Computed values

[DFT (r2SCAN)] the Σ37 (743)[-111] symmetric tilt grain boundary in bcc Ta (remark: may include another fault beside the boundary; may depend on the cell's size): shortest Ta–Ta interatomic distance = 2.73 Å